Computed values

When MgCuSn (space group F-43m) is calculated with HSE06 (remark: doubtful: it includes the strain energy of another functional's geometry), the formation energy per atom is -0.19 eV atom⁻¹.

When rhombohedral Ga₂AlBAs₄ (space group R3m) is calculated with GFN1-xTB (tight binding), the Hill shear modulus is 31.91 GPa, the VRH Young's modulus is 83.90 GPa, the single-crystal elastic constant C11 is 117.2 GPa, the single-crystal elastic constant C12 is 57.59 GPa, the single-crystal elastic constant C13 is 44.84 GPa and the single-crystal elastic constant C33 is 151.0 GPa.

We ran TASK on InCl3 (space group R-3) (at 3 GPa) and found that its theoretical bandgap energy is 5.30 eV.

When monoclinic ordered SnS₀.₂₅Se₀.₅Te₀.₂₅ (space group P2/m) (in the Pb₄SSe₂Te lattice) is calculated with SevenNet-0 (machine-learned potential), the minimum optical phonon frequency ω_min at the Γ point (imaginary modes negative) is -81.04 cm^-1.

When tetragonal ZrPtIn₅ (space group P4/mmm) is calculated with LDA, the V/N is 21.2 Å3/atom.

We ran HSE06 on MgSc3O (space group Pm-3m) (+4.5% shear strain between [110] and [001]) (remark: without LO-TO splitting) and found that its highest optical phonon frequency at Γ is 407 cm^-1.

When HfZr3Se6Te2 (space group P3m1) (-1.5% biaxial strain in the (0001) plane) is calculated with rev-vdW-DF2, the mean density of states in a window of roughly ±0.4 eV centred on E_F is 0.239 states/eV per atom.

When orthorhombic KNa₂CdH₅ (space group Immm) (in the KNa₂MgH₅ lattice) is calculated with PBEsol, the minimum optical phonon frequency ω_min at the Γ point (imaginary modes negative) is 70.23 cm^-1, the direction-averaged optical dielectric constant is 4.372 and the long-wavelength refractive index n_∞ averaged over polarisation directions is 2.091.